Calculated properties

According to LDA, Al4BN4P (No. 160) (P = 1 GPa) has an electronic density of states near the Fermi level (within about 0.2 eV) of 0.115 states/eV per atom.

According to HSE06, InWO4 (No. 164) (under biaxial strain of -3% in the (10-10) plane) has a V/N of 18.2 Å^3/atom.